Computed values

We ran DFT (LDA) on a (10-10)-oriented surface of yttrium platinum aluminum silicide Y<sub>3</sub>PtAl<sub>3</sub>Si<sub>2</sub> (P-62m) (d<sub>slab</sub> = 11.8 Å) (remark: doubtful) and found that its density of states within about 0.2 eV of the Fermi energy is 0.338 states/eV per atom.
We ran DFT (r2SCAN) on the Nb-Pt-Au compound Nb<sub>10</sub>PtAu (P-1) and found that its V/N is 17.7 Å³/atom.
When a Na substitutional (Na<sub>V</sub>) in bcc vanadium metal (1/32 substitution) is calculated with DFT (PBEsol), the density of states within about 0.4 eV of the Fermi energy is 1.514 states/eV per atom.
When the Ca-Ag compound Ca<sub>2</sub>Ag (I4/mmm) is calculated with hybrid DFT (HSE06), the computed energy gap is 0.00 eV.
When the (110) surface of ZrRuFeSn (F-43m) (6.7 Å film) is calculated with hybrid DFT (HSE06), the computed energy gap is 0.00 eV.
When the neutral Al vacancy (site 1 of 2) in orthorhombic Al2NiIrMo12 (Pmm2, #25) (32-site supercell, all Δμ = 0 relative to the elemental phases) is calculated with SevenNet-l3i5 (machine-learned potential), the formation energy is 3.38 eV.
We ran GAM on a neutral O vacancy defect (Vac<sub>O</sub>) in MgK<sub>2</sub>C<sub>2</sub>O<sub>6</sub> (R-3m) (33-site supercell) and found that its computed maximum gap around the Fermi energy is 2.977 eV and its computed energy gap between occupied and unoccupied states is 2.977 eV.
We ran mBEEF on a substitutional Mo impurity at the W site (site 3 of 3) in orthorhombic ReW3Se8 (Pmm2, #25) (sublattice concentration 1/6) (remark: doubtful: the average over energy may be far from the value at the Fermi level itself, and can even change the other way) and found that its density of states within about 0.4 eV of the Fermi energy is 0.215 states/eV per atom.